Formula; System; Functional; Remark; Result
oxygen-assisted abstraction HCOOH* + O* → HCOO* + OH* on Ru(0001) precovered with 11.8 O per nm²; 1.02 nm² surface supercell; harmonic transition-state theory on r2SCAN+rVV10//rev-vdW-DF2; the same calculation in rev-vdW-DF2 missed its lab check on clean surfaces' barriers; "log10 of the forward rate constant in s⁻¹ at 200 °C, per site at unit coverages 6.5; log10 of the forward rate constant in s⁻¹ at 300 °C, per site at unit coverages 7.5; log10 of the forward rate constant in s⁻¹ at 400 °C, per site at unit coverages 8.2; log10 of the backward rate constant in site⁻¹ s⁻¹ at 300 °C and unit coverages 6.9"
CHCHCHCO* → CHCHCH* + CO* on Rh(211); -; harmonic transition-state theory on rev-vdW-DF2; this method missed its lab check on barriers; "log10 of the forward rate coefficient in s⁻¹ at 200 °C 8.3; log10 of the forward rate coefficient in s⁻¹ at 300 °C 9.3; log10 of the forward rate coefficient in s⁻¹ at 400 °C 10.0; log10 of the backward rate constant in site⁻¹ s⁻¹ at 300 °C and unit coverages 0.9"
reaction Ru(Me-amd)(CO)2* → Ru(Me-amd)(CO)* + CO* on Ru/Si-terminated CsCl-type RuSi(110); Me-amd: N,N'-dimethylacetamidinate; harmonic transition-state theory on rev-vdW-DF2; this method missed its lab check on barriers; "log10 of the forward rate coefficient in s⁻¹ at 200 °C 6.4; log10 of the forward rate coefficient in s⁻¹ at 300 °C 7.8; log10 of the forward rate coefficient in s⁻¹ at 400 °C 8.8; log10 of the backward rate constant in site⁻¹ s⁻¹ at 300 °C and unit coverages 6.1"
BH(a) → B(a) + H(a) on the Mo(110) surface predosed with oxygen to a coverage of 8.0 atoms/nm²; 1.12 nm² surface supercell; harmonic transition-state theory on RPBE//rev-vdW-DF2; the barrier may be too high, as the path starts above the reactants' lowest state; "log10 of the forward rate coefficient in s⁻¹ at 200 °C 6.5; log10 of the forward rate coefficient in s⁻¹ at 300 °C 7.6; log10 of the forward rate coefficient in s⁻¹ at 400 °C 8.4; log10 of the backward rate constant in site⁻¹ s⁻¹ at 300 °C and unit coverages 9.7"